Computed values

With DFT-r2SCAN, we obtain for MnCuZn (space group P-3m1) a net moment of 1.31 μB/atom.

Calculations on RbSc$_{2}$SbSe$_{5}$ (space group P2$_{1}$/m, monoclinic) with r²SCAN+rVV10 yield a net moment of 0.00 μB/atom.